Calculated properties

Compound  Space group  Case  Functional  Atomic volume [Å³ per atom]
Rh3Zn  P63/mmc  -  PBEsol  13.5
Ga2NiZr6  P-62m, No. 189  at 4 GPa  HSE06  19.3
Cu2RhTi  P4/mmm, No. 123  -  PBEsol  12.8
NiCdC2O6  R-3, No. 148  (0001) in-plane biaxial strain of +1%  SevenNet-0 (machine-learned potential)  10.6
ScLuLa6O2  Fm-3m, No. 225  (001) in-plane biaxial strain of +0.5%  HSE06  27.5
LiHgBiF6  P3  -  PBEsol  12.2
ZnBa4  I4/m, No. 87  -  PET-OMat-S (machine-learned potential)  50.8
HgMgS2  C2/m, No. 12  -  MACE-MPA-0 (machine-learned potential)  22.6